ωB97M-V//ωB97X-D3(BJ) predicts that the gas-phase reaction e + MgClI → MgCl + I⁺ + 2e (remark: not checked against measurements) has a thermochemical onset at 0 K of 13.71 eV.
r2SCAN-D4//ωB97X-D3(BJ) gives the gas-phase dissociative ionization e⁻ + TiCl4(CO) → TiCl3(CO) + Cl⁺ + 2 e⁻ (remark: not checked against measurements) a thermochemical onset at 0 K of 16.57 eV.
PBE0-D3(BJ)//ωB97X-D3(BJ) predicts that the gas-phase dissociative ionization e⁻ + GeCl2(OtBu) → GeCl(OtBu)⁺ + Cl + 2 e⁻ (remark: not checked against measurements) has a thermochemical onset at 0 K of 11.07 eV.
CCSD(T)//ωB97X-D3(BJ) gives the gas-phase dissociative electron attachment e⁻ + nOctSH → CH3CH2CH2CH2CH2CH2CH2CH2 + SH⁻ (parent molecule: 1-octanethiol) (remark: not checked against measurements) a thermochemical onset at 0 K of 0.89 eV.
r2SCAN-D4//ωB97X-D3(BJ) predicts that the gas-phase dissociative electron attachment e⁻ + TaCl4(acac) → TaCl4 + acac⁻ (acac: acetylacetonato) (remark: not checked against measurements) has a thermochemical onset at 0 K of 1.69 eV.
B2GP-PLYP-D3(BJ)//ωB97X-D3(BJ) gives the gas-phase dissociative electron attachment e⁻ + TaH → Ta⁻ + H (remark: not checked against measurements; includes a large, rough spin-orbit shift; a ground state's spin is unsure; an atom's spin-orbit lowering may be too small) a thermochemical onset at 0 K of 2.48 eV.
PBE0-D3(BJ)//ωB97X-D3(BJ) predicts that the gas-phase ion-pair formation e⁻ + RuMe2 → RuMe⁺ + CH3⁻ + e⁻ (remark: not checked against measurements; a ground state's spin is unsure) has a thermochemical onset at 0 K of 9.82 eV.
B2GP-PLYP-D3(BJ)//ωB97X-D3(BJ) predicts that the gas-phase ion-pair formation e⁻ + SeHEt → SeH⁻ + C2H5⁺ + e⁻ (remark: not checked against measurements) has a thermochemical onset at 0 K of 8.58 eV.
PBE0-D3(BJ)//ωB97X-D3(BJ) predicts that the gas-phase dissociative electron attachment e⁻ + RhH(chd) → RhH⁻ + chd (chd: 1,3-cyclohexadiene) (remark: not checked against measurements) has a thermochemical onset at 0 K of 1.27 eV.
CCSD(T)//ωB97X-D3(BJ) gives dissociative electron ionisation of isolated BH(AsH$_{3}$) (products: BH, AsH$_{3}$⁺, 2 e⁻) (remark: not checked against measurements; a ground state's spin is unsure; a species has a lower, rearranged form; the neutral has a lower form) a thermochemical onset at 0 K of 9.87 eV.
PBE0-D3(BJ)//ωB97X-D3(BJ) gives the gas-phase dissociative electron attachment e⁻ + GeCl(NMe2) → Ge(NMe2) + Cl⁻ (remark: not checked against measurements) a thermochemical onset at 0 K of 0.66 eV.
PBE0-D3(BJ)//ωB97X-D3(BJ) gives the gas-phase dissociative ionization e⁻ + SnCl2(OiPr) → SnCl(OiPr)⁺ + Cl + 2 e⁻ (remark: not checked against measurements) a thermochemical onset at 0 K of 10.81 eV.
ωB97M-V//ωB97X-D3(BJ) predicts that the gas-phase dissociative ionization e⁻ + PhPO3H2 → C6H6O2P (SMILES O=[P](O)c1ccccc1) + OH⁺ + 2 e⁻ (parent molecule: phenylphosphonic acid) (remark: not checked against measurements) has a thermochemical onset at 0 K of 18.05 eV.
PBE0-D3(BJ)//ωB97X-D3(BJ) predicts that the gas-phase dipolar dissociation CH$_{2}$(SiH$_{3}$)$_{2}$ + e⁻ → CH$_{2}$SiH$_{3}$⁺ (rearranged) + SiH$_{3}$⁻ + e⁻ (parent molecule: 1,3-disilapropane) (remark: not checked against measurements) has a thermochemical onset at 0 K of 9.26 eV.
ωB97M-V//ωB97X-D3(BJ) predicts that the gas-phase reaction e + NH$_{2}$F → NHF + H⁺ + 2e (remark: not checked against measurements) has a thermochemical onset at 0 K of 17.26 eV.
CCSD(T)//ωB97X-D3(BJ) gives the gas-phase dissociative ionization e⁻ + InMe(OMe) → InMe⁺ + OCH3 + 2 e⁻ (remark: not checked against measurements) a thermochemical onset at 0 K of 9.28 eV.
r2SCAN-D4//ωB97X-D3(BJ) gives the gas-phase ion-pair formation e⁻ + InMe2(NHtBu) → InMe2⁻ + NHtBu⁺ (rearranged) + e⁻ (remark: not checked against measurements) a thermochemical onset at 0 K of 6.63 eV.
PBE0-D3(BJ)//ωB97X-D3(BJ) gives the gas-phase dissociative electron attachment e⁻ + TaCl4(OSiMe3) → TaCl3(OSiMe3)⁻ + Cl (remark: not checked against measurements) a thermochemical onset at 0 K of 2.54 eV.
B2GP-PLYP-D3(BJ)//ωB97X-D3(BJ) gives the gas-phase dissociative ionization e⁻ + BHEt → BH⁺ + C2H5 + 2 e⁻ (remark: not checked against measurements) a thermochemical onset at 0 K of 13.01 eV.
PBE0-D3(BJ)//ωB97X-D3(BJ) predicts that the gas-phase dissociative ionization e⁻ + InMe2(NC4H8) → InMe(NC4H8) + CH3⁺ + 2 e⁻ (ligand: pyrrolidino) (remark: not checked against measurements) has a thermochemical onset at 0 K of 12.63 eV.
ωB97M-V//ωB97X-D3(BJ) gives the gas-phase ion-pair formation e⁻ + MoO2Me → MoO2⁻ + CH3⁺ + e⁻ (remark: not checked against measurements) a thermochemical onset at 0 K of 10.65 eV.
B2GP-PLYP-D3(BJ)//ωB97X-D3(BJ) gives gas-phase negative ion formation via e⁻ + LuF$_{2}$ → LuF + F⁻ (remark: not checked against measurements) a thermochemical onset at 0 K of 2.41 eV.
ωB97M-V//ωB97X-D3(BJ) predicts that the NH$_{2}$⁻ + SnH(NH$_{2}$)$_{2}$ fragmentation channel in DEA to gaseous SnH(NH$_{2}$)$_{3}$ (remark: not checked against measurements) has a thermochemical onset at 0 K of 2.49 eV.
B2GP-PLYP-D3(BJ)//ωB97X-D3(BJ) gives the gas-phase dissociative electron attachment e⁻ + ZrF3(NMe2) → ZrF2(NMe2)⁻ + F (remark: not checked against measurements) a thermochemical onset at 0 K of 6.05 eV.